Computed values

Task: estimate the rev-vdW-DF2 result for breakdown of Ti(HBr)(NH)Br2 already adsorbed on N/Ti-terminated TiN(100) into Ti(NH)Br2* and HBr* (remark: freeing the products takes more than this barrier; a reactant or product has no intact minimum).
Answer: TS Ti···Br distance (bond cleavage) 3.83 Å, modulus of the imaginary harmonic frequency of the transition structure on a rigid slab 26 cm-1, Bader charge on the adsorbate in the transition state (net) -0.54 e and ZPE correction to E_a,fwd 0.01 eV